Simulation summary

formula; case; theory; remark; slab HOMO energy vs. vacuum before the reaction step [eV]; pre-reaction lowest unoccupied energy level of the slab with respect to vacuum [eV]
F/Si(100)-(2×1) with F-Si-Si-F dimers; "etch step F2(g) → F (on a further Si and a further Si) + F (on the site's neighbour Si), with the surface's Si-Si parted (the first reaction of F2 near the Si-Si dimer bond of (*Si)2(*SiF)SiF; biaxially strained by -2%), 1.14 nm² cell"; r2SCAN+rVV10; its k-points omit Γ, so the gap may be too wide; -6.60; -5.20